Simulation summary

dissociation step *RhCl(CO)<sub>2</sub> → *RhCl(CO) + *CO on O/Rh(111) with 6.0 O atoms per nm² already on the surface, 1.01 nm² surface supercell / rev-vdW-DF2 (remark: the barrier may be too high, as the path starts above the reactants' lowest state) / Rh-C separation at the saddle point for the dissociating bond 2.38 Å / imaginary frequency of the transition state (magnitude, rigid slab) 150 cm⁻¹ / net atomic Bader charges summed over the adsorbate in the transition state -0.38 e / ΔE<sub>ZPE</sub>‡ for the forward reaction -0.06 eV